Simulation summary

At the r2SCAN meta-GGA level, Ni₈Pt₃Fe (space group P2/m) (biaxial ε∥ = +3%, (100) plane) shows a density of states within about 0.4 eV of the Fermi energy of 0.977 states/eV per atom, a spin polarization near EF of -67.22 % and a largest atomic spin magnetic moment of 3.266 μB.

According to mBEEF, HfSn4S8Se2 (space group P3m1) has an electron band mass of 0.56 m_0.

According to optB88-vdW, LiNbOsSn (space group F-43m) has a cell volume per atom of 16.2 A^3/atom.

At the r²SCAN+D4 level, Ag₃Rb₂KO₆ (space group C2/m) shows a computed Eg^dir of 1.216 eV.